Calculated properties

rev-vdW-DF2 gives the reaction MoF6* → MoF5* + F* on Mo(110) precovered with 10.7 F per nm² (1.12 nm² cell) (remark: this method puts whole depositions too far uphill; the layer rearranges into a higher form than its reference, and a lower one may exist; an adsorbed state may be short-lived; it may split as it lands; the layer has a lower arrangement that the search missed) a reaction energy E_rxn, non-interacting separate adsorbates of -1.23 eV. r2SCAN on r2SCAN+rVV10 geometries predicts that a surface O atom (bonded to Ir, and to S of the adsorbate; 0.9 Å above the adsorbate-free surface's top heavy atom) beside reacted SOCl2 (split into ClOS (on Ir and O) and Cl (on Ir)) on O-covered Ir(111) (0.25 ML, fcc sites, 2×2) (coverage 0.98 per nm²) (remark: other products may be lower) has a ground-state q_Bader(O) of -1.16 e and a q_Bader(O) with the core hole (hole charge included) of -0.76 e. HSE06 on r2SCAN+rVV10 geometries predicts that an α-In₂Se₃-type Al₂Te₃ monolayer (relaxed from a polar start, fourfold metal below and sixfold above) (remark: not checked against measurements) has a theoretical band gap of 1.47 eV. harmonic transition-state theory on RPBE//rev-vdW-DF2 predicts that adsorbed SiIN(CH₃)₂ splitting into adsorbed N(CH₃)₂ and SiI on tetragonal MoSi₂(110) with Mo/Si termination has a log₁₀(k_−1/s⁻¹), reverse step, per site with θ = 1 for each reacting adsorbate, T = 300 °C of 5.1. LAK on r2SCAN geometries predicts that an O atom (bonded to 3 Ga; 2.32 Å from the defect) at an O vacancy with one H 2.4 Å away (charge -1; as H on metal; the missing O was bonded to 4 Ga; the metals nearest to the vacant site are Ga at 1.2 Å, Ga at 1.5 Å, Ga at 3.2 Å, Ga at 3.4 Å and Ga at 3.4 Å) in glassy Ga₂O₃ (remark: such values missed their lab check; a learned potential made the glass; metals trap two of the electrons) has a C_Q (e²qQ/h) of ¹⁷O of 2.19 MHz. DFT-r2SCAN predicts that an In atom (bonded to 5 O; to 6 O without the defect; 2.89 Å from the defect) at an O vacancy holding one H (charge +1; as H on metal; the missing O was bonded to 3 In; nearest metals In at 2.1 Å, In at 2.2 Å, In at 2.9 Å, In at 3.7 Å and In at 3.7 Å) in non-crystalline In–Ga–Zn oxide with [In]:[Ga]:[Zn] = 4:1:1 (remark: not checked against measurements; a learned potential made the glass; without the cell's charged background, about 0.2 eV higher per unit of positive charge; with the core hole its sign may differ) has an In 1s binding energy shift in the initial-state approximation, relative to the In mean in the pristine film of 0.29 eV and an initial-state In 1s core-level binding energy shift relative to the same atom in the defect-free structure of 0.47 eV. DFT-r2SCAN predicts that an O atom (bonded to 2 In and 2 Zn; 3.98 Å from the defect) at interstitial H (charge -1; as a hydroxyl; nearest metals In at 2.4 Å, In at 2.5 Å, Zn at 2.6 Å, In at 2.7 Å and In at 2.8 Å) in a-InZnO (In:Zn = 2:1) (remark: not checked against measurements; a learned potential made the glass; it may ionize in a larger cell; metals trap two of the electrons, and in HSE06 such forms are almost never as stable as charge +1; includes a lasting rearrangement of the glass; without the cell's charged background, about 0.2 eV higher per unit of positive charge; with the core hole its sign may differ) has an O 1s binding energy shift in the initial-state approximation, relative to the O mean in the pristine film of 0.07 eV and an initial-state O 1s core-level binding energy shift relative to the same atom in the defect-free structure of 0.23 eV. r2SCAN on HSE06 geometries predicts that a substitutional C impurity at the O site next to a substitutional W impurity at the Hf site in monoclinic hafnium oxide in P2₁/c, monoclinic (charge -2, spin 1, on the O site with 4 Hf at a mean 2.20 Å, about C1 symmetry, nucleus: Hf with 6 O at 2.08 to 2.27 Å and 1 C at 2.16 Å, 3.26 Å from the atom with the most spin) (remark: hardly checked against measurements for such a metal; the isotropic part lacks core polarization) has an isotropic hyperfine coupling constant of ¹⁷⁷Hf of 20.4 MHz and a dipolar ¹⁷⁷Hf hyperfine coupling constant T (A∥ = a_iso + 2T) of -0.54 MHz. DFT-r2SCAN predicts that an O atom (bonded to 3 In and 1 Ga; 3.70 Å from the defect) at an O vacancy (charge 0; the missing O was bonded to 3 In and 1 Ga; nearest metals In at 1.6 Å, In at 2.0 Å, Ga at 2.4 Å, In at 2.4 Å and In at 3.7 Å) in a-InGaO (In:Ga = 1:1) (remark: such values missed their lab check; a learned potential made the glass; the sign means little, as η is near 1) has a C_Q (e²qQ/h) of ¹⁷O of 2.26 MHz and an electric-field-gradient (EFG) asymmetry η of 0.90. rev-vdW-DF2 predicts that the band of the W-F stretch of F bonded to W (one mode per cell) at the reacting site after the step WF4* → WF3* + F* (earlier: WF6 dissociates at its bond to F, then the fragment gives F to the face) on clean (0001) surface of ruthenium (1.0 nm² cell) (remark: not checked against measurements; the product may have lower forms) has an IR intensity per cell from the dynamic dipole normal to the surface of 91 km/mol. HISS predicts that a substitutional Pt impurity at the Al site in w-aluminum nitride (net spin 3 μB at charge 0 and 2 μB at charge -1) (remark: such values missed their lab check) has a PL FWHM (0 K, electron capture, initial charge 0) of 0.48 eV and an emission FWHM at 0 K for hole capture in charge state -1 of 0.47 eV. r2SCAN+rVV10 predicts that rutile SnO₂ with 7.0 substitutions per nm² (2 Br for one O) on its originally clean (110) facet (1.29 nm² cell) (remark: a rebuilt layer, which a real surface needn't reach; from a provisional projection; sensitive to the slab's thickness) has a bond-averaged ICOHP before surface treatment for the retained back bonds to oxygen of a raised surface tin atom binding 3 added Br of -4.45 eV and a mean post-modification ICOHP of the unbroken back bonds to oxygen for a lifted surface tin atom bonded to 3 of the added bromine atoms of -5.05 eV.